{"compound": "the reaction C2H5* → C2H4* + H* on Si-terminated tetragonal WSi2(112)", "method": "r2SCAN+rVV10//rev-vdW-DF2", "remark": "not checked against measurements", "ΔE_rxn (species adsorbed separately) [eV]": 0.14}
{"compound": "gas-phase conversion of MoF6 to Mo(OOH)F5 via protonolysis by H2O2 with release of HF", "method": "transition-state theory with Eckart tunneling on r2SCAN-D4//ωB97X-D3(BJ)", "remark": "the same calculation in ωB97M-V missed its lab check on rates", "log₁₀ of the second-order rate constant (cm³ molecule⁻¹ s⁻¹) in the infinite-pressure limit at 100 °C": -19.1, "log₁₀ of the second-order rate constant (cm³ molecule⁻¹ s⁻¹) in the infinite-pressure limit at 200 °C": -18.1, "log₁₀ of the second-order rate constant (cm³ molecule⁻¹ s⁻¹) in the infinite-pressure limit at 300 °C": -17.3, "log₁₀ of the second-order rate constant (cm³ molecule⁻¹ s⁻¹) in the infinite-pressure limit at 400 °C": -16.8}
{"compound": "hydrogen-covered 2×1 germanium (001) surface", "system": "band of the wag of GeH2 bonded to two Ge (mixed with the twist of GeH2 bonded to two Ge; 2 modes per cell) at the reacting site before the step H* + H* → H2(g) (with both atoms from the first of two neighbouring top atoms that aren't dimerised (GeH-H and GeH-H); each site atom also has an outer H), 2.6 nm² cell", "method": "rev-vdW-DF2", "remark": "not checked against measurements", "IIR per cell (E ⊥ surface) [km/mol]": 0.1}
{"compound": "Ni-terminated δ-Ni2Si(100) with Cu substituted for one Ni atom 4.4 Å below the surface", "system": "axes b < a < c", "method": "RPBE on rescaled rev-vdW-DF2 geometries", "remark": "the same calculation in rev-vdW-DF2 missed its lab check on pure metals; the clean slab may be magnetic", "E_sub (Cu from Cu(s), Ni to FM Ni(s)) [eV]": 0.71}
{"compound": "decomposition of chemisorbed or physisorbed AlF2I to surface-bound AlFI and F on Al/Ni-terminated NiAl(110)", "method": "rev-vdW-DF2", "remark": "this method puts whole depositions too far uphill; a bond is so stretched that an adsorbate may be little more than its pieces", "ΔE_rxn (species adsorbed separately) [eV]": 0.80}
{"compound": "reaction CCHC* → CHC* + C* on Ru(0001) precovered with 3.9 CN per nm²", "system": "1.02 nm² cell", "method": "optB88-vdW//rev-vdW-DF2", "remark": "the same calculation in rev-vdW-DF2 missed its lab check on clean surfaces' barriers; the layer rearranges into a higher form than its reference, and a lower one may exist", "Ea from the adsorbed reactant [eV]": 1.14}
{"compound": "crystalline germanium (Fd-3m) with 8.1×10²⁰ cm⁻³ of boron impurities occupying 1.85% of the lattice sites", "system": "periodic array of neutral dopants, at the undoped r2SCAN lattice, no spin-orbit coupling, conduction band edge taken at L", "method": "LAK on r2SCAN geometries", "remark": "not checked against measurements", "energy of the VBM above the Fermi level for the undoped host at the same hole concentration, assuming rigid bands [eV]": 0.358, "density of states at the Fermi energy for a rigid-band model of the pristine host with equal hole density [per eV per cm³]": 3.8e+21}
{"compound": "amorphous 3:1:1 indium-gallium-zinc oxide", "system": "In atom (bonded to 6 O; 3.27 Å from the defect) at interstitial H (charge -1; as a hydroxyl; nearest metals In at 2.7 Å, In at 2.7 Å, In at 3.0 Å, In at 3.3 Å and In at 3.5 Å)", "method": "r²SCAN", "remark": "such values missed their lab check, which had only other elements; a learned potential made the glass; it may ionize in a larger cell; metals trap two of the electrons, and in HSE06 such forms are almost never as stable as charge +1", "C_Q(¹¹⁵In) [MHz]": 196, "EFG asymmetry parameter η": 0.82}
{"compound": "interstitial titanium within the layer of free-standing single-layer 2H-MoTe2", "method": "HSE", "remark": "the defect holds the carrier little better than the perfect sheet does; such values missed their lab check", "(-/2-) thermodynamic transition level above the valence band edge [eV]": 1.75, "(-/2-) thermodynamic transition level below the conduction band edge [eV]": -0.18, "ε(-1/-2) − E_vac [eV]": -3.46}
{"compound": "α-quartz SiO2", "space_group": "P3221", "system": "Al on Si's site next to F on O's site, charge +1, spin 1/2, about C1 symmetry, nucleus: Si with 4 O at 1.59 to 1.65 Å, 1.65 Å from the atom with the most spin", "method": "PBEsol on HSE06 geometries", "remark": "HSE06, which gave the structure, may spread the hole too far; the isotropic part lacks core polarization", "²⁹Si a_iso [MHz]": 15.1, "anisotropic ²⁹Si hyperfine constant b (A∥ = a + 2b) [MHz]": -0.28}
{"compound": "bare Si0.75Ge0.25(001)-2×1 surface", "system": "reaction SiH3CH3(g) → SiH2CH3* + H* (dissociative adsorption) at the two atoms of one dimer (bare Si and bare Si), 2.41 nm² cell", "method": "r2SCAN+rVV10", "remark": "one random arrangement of the alloy", "d(Si-Si) of the new bond, product [Å]": 2.34, "H–Si distance for the bond formed in the reaction, in the product [Å]": 1.49}
{"compound": "gas-phase dissociation GeH3Et⁺ → GeH2Et + H⁺", "method": "ωB97M-V//ωB97X-D3(BJ)", "remark": "not checked against measurements", "dissociation energy D_0 [eV]": 7.64}
{"compound": "aqueous cleavage of the Si-C bond of Si(OH)3-C≡CH (a cluster model of a low-k film, as made or after a plasma) by water", "system": "3 further explicit waters, in pure water, associative path", "method": "LC-ωPBE-D3(BJ)/SMD//B3LYP-D4", "remark": "this method missed its lab check", "free energy of the pre-reaction complex with respect to the isolated reactants at 25 °C [kJ mol⁻¹]": 11.5, "first transition-state Gibbs energy referenced to infinitely separated reactants (silicon–oxygen bond formation and 2 hydrogen transfers, 25 °C) [kJ mol⁻¹]": 79.2, "ΔGIM relative to the sum of the isolated reactants (adduct intermediate, T = 25 °C) [kJ mol⁻¹]": 75.6, "ΔG(25 °C) for separated reactants → TS2 (2 H transfers accompanying Si–C cleavage) [kJ mol⁻¹]": 110.2, "free energy of the product complex with respect to the isolated reactants at 25 °C [kJ mol⁻¹]": -47.7}
{"compound": "sapphire (aluminium oxide)", "system": "Cr incorporated on the Al sublattice, charge 0, spin 3/2, about C3 symmetry, nucleus: Cr with 6 O at 1.94 to 1.99 Å, part of the defect and with the most spin", "method": "PBEsol on HSE06 geometries", "remark": "transition-metal guests' couplings missed their lab check; the orbital term is left out, and may be large", "⁵³Cr isotropic hyperfine parameter a [MHz]": 27.6, "anisotropic hyperfine constant b of ⁵³Cr (A∥ = a + 2b) [MHz]": -0.25}
{"compound": "an O vacancy near the interface of Si4O5N2 on Si(001)", "system": "0.3 Å into the amorphous Si4O5N2 from interface 1, total charge 0, reaction: Si-Si + HF → Si-F + H-Si", "method": "r²SCAN", "remark": "one path at one site in one model; the reactants have a lower arrangement; not checked against measurements", "energy of the initial state with respect to the neutral site plus free HF [eV]": 0.77}
{"compound": "B20 cobalt monosilicide", "space_group": "P2_13, no. 198", "method": "LAK", "remark": "not checked against measurements", "ρ₀ × λ, isotropic constant electron mean free path [×10⁻¹⁶ Ω m²]": 130}